{"compound": "P63/mmc MoS2(0001) on Fm-3m GeTe(111)", "method": "r2SCAN+rVV10 with HSE06 band edges", "valence offset (film less substrate) [eV]": -1.15, "conduction offset (film less substrate) [eV]": 0.02}
{"compound": "Fm-3m SrF2(111) on Pm-3m RuAl(111)", "method": "r2SCAN+rVV10", "remark": "this method missed its lab check", "static permittivity of the film along the normal": 6.39}
{"compound": "NbGa3/Ge (100) Schottky contact", "method": "r2SCAN with HSE06 band edges", "remark": "this method failed its lab check", "electron barrier [eV]": 0.56, "hole barrier [eV]": 0.09}
{"compound": "amorphous Be0.9Ti0.1O1.1 on monolayer WSe2", "method": "r2SCAN with hybrid band edges", "remark": "a learned potential made the glass; this method failed its lab check", "electron barrier [eV]": 1.904, "hole barrier [eV]": 3.011}
{"compound": "tetragonal CuInS2 (101)/tetragonal AgGaS2 (101) interface", "method": "r2SCAN+rVV10", "remark": "not checked against measurements", "valence offset (film less substrate) [eV]": 0.75, "conduction offset (film less substrate) [eV]": -0.48}
{"compound": "Pm-3m AuZn(100) on P21 HfZrO4(001) [ferroelectric hafnia (100)]", "method": "r2SCAN+rVV10 with HSE06 band edges", "remark": "this method failed a lab check: a barrier's change between two metals on one substrate", "electron barrier [eV]": 0.99, "hole barrier [eV]": 4.73}
{"compound": "tetragonal SrO2 (001) on a trigonal CaMg2N2 (10-11) substrate", "method": "r2SCAN+rVV10", "work of separation [J/m²]": 0.76, "shortest distance across [Å]": 2.11, "interface dipole [eV]": -0.30}
{"compound": "Al0.625In0.375P/AlAs heterostructure, coherently strained to (001)-oriented GaAs", "method": "HSE06 with spin–orbit coupling", "electron barrier from the first layer into the second [eV]": 0.087, "hole barrier from the first layer into the second [eV]": -0.256, "calculated first layer's gap [eV]": 2.141, "calculated second layer's gap [eV]": 1.971}
{"compound": "orthorhombic InI (010) on a tetragonal Ca4Sb2O (001) substrate", "method": "r2SCAN+rVV10", "work of separation [J/m²]": 0.60, "shortest distance across [Å]": 3.15, "interface dipole [eV]": 0.11}
{"compound": "Fddd Ag2SO4(001) on P63/mmc WSe2(0001)", "method": "r2SCAN+rVV10", "work of separation [J/m²]": 0.44, "shortest distance across [Å]": 3.03, "interface dipole [eV]": 0.80}
{"compound": "Al0.9Si0.1O0.94N0.4/GaN", "method": "r2SCAN with hybrid band edges", "remark": "a learned potential made the glass; this method failed a lab check: barrier for electrons", "electron barrier [eV]": 2.246}
{"compound": "orthorhombic LaBO3 (011) on an orthorhombic BeSiN2 (100) substrate", "method": "r2SCAN+rVV10", "work of separation [J/m²]": 2.26, "shortest distance across [Å]": 1.69, "interface dipole [eV]": -3.33}
{"compound": "P-6m2 WC(10-11) on R-3m La2GeI2(0001)", "method": "r2SCAN+rVV10", "shortest distance across [Å]": 2.88, "interface dipole [eV]": -0.17}
{"compound": "In in place of Ge at the interface of NiGe(101) on Ge(111)", "system": "1.79×10¹⁴ per cm²", "method": "DFT-HSE06", "remark": "a coarse k-mesh; an idealized interface; the same calculation in r2SCAN failed its lab check", "shift of the electron barrier (doped less clean) [eV]": 0.11}
{"compound": "P21/c Ba2TiO4(001) on Immm Li2PdO2(001)", "method": "r2SCAN+rVV10 with HSE06 band edges", "valence offset (film less substrate) [eV]": -0.31, "conduction offset (film less substrate) [eV]": 2.21}
{"compound": "tetragonal Ta3B2 (100) on an orthorhombic Nb2C (100) substrate", "method": "r2SCAN+rVV10", "work of separation [J/m²]": 5.18, "shortest distance across [Å]": 2.17, "contact potential [eV]": 0.09}
{"compound": "Au (001)/B-terminated ZrB2 (0001) (aluminium diboride type) stack", "method": "r2SCAN+rVV10", "work of separation [J/m²]": 3.11, "work of adhesion (at most twice the metal's surface energy) [J/m²]": 2.79, "contact angle [degrees]": 0, "spacing [Å]": 2.08}
{"compound": "Sc2Pt on Si(111)", "method": "DFT-r2SCAN", "interface energy [J/m²]": -0.04}
{"compound": "F-43m InP(110) on I-42d AgGaSe2(101)", "method": "r2SCAN+rVV10 with HSE06 band edges", "valence offset (film less substrate) [eV]": 0.02, "conduction offset (film less substrate) [eV]": 0.01}
{"compound": "tetragonal SnO (001) on a rhombohedral LaAlO3 (01-12) substrate", "method": "r2SCAN+rVV10", "shortest distance across [Å]": 2.26}
{"compound": "YB2/4H-SiC (000-1) Schottky contact", "method": "r2SCAN with HSE06 band edges", "remark": "this method failed its lab check", "electron barrier [eV]": 2.23, "hole barrier [eV]": 0.91}
{"compound": "Zn on β-Ga2O3(001)", "method": "r2SCAN with HSE06 band edges", "remark": "this method failed its lab check", "electron barrier [eV]": 0.65, "hole barrier [eV]": 3.53}
{"compound": "Mo3Si/Si (100) Schottky contact, with Al segregation", "method": "r2SCAN with HSE06 band edges", "remark": "this method failed its lab check", "electron barrier [eV]": 0.60, "hole barrier [eV]": 0.52}
{"compound": "tetragonal Mo2N (001) on a cubic PbSe (100) substrate", "method": "r2SCAN+rVV10", "remark": "this method failed a lab check: work of separation", "work of separation [J/m²]": 1.47}